DFT results

* As2BaCeO8 in P-3, trigonal: r²SCAN shifted to the HSE06 gap long-wavelength index of refraction 1.81, high-frequency dielectric constant 3.26, n(589 nm) 1.85, static electronic birefringence 0.087, Δn(589 nm) 0.098, Abbe number V_d 20
* Ba2CaF8Pb in I4/mmm, tetragonal: r²SCAN shifted to the HSE06 gap + SOC long-wavelength index of refraction 1.60, high-frequency dielectric constant 2.55, n(589 nm) 1.61, static electronic birefringence 0.002, Δn(589 nm) 0.001, Abbe number V_d 52